DFT results

r2SCAN+rVV10 predicts that Pt4CuSb3 (#72) has a volume of 18 Å3/atom.

r²SCAN gives oP10-iron tetraboride a modulus of elasticity in shear of 206 GPa and an elastic modulus (E) of 498 GPa.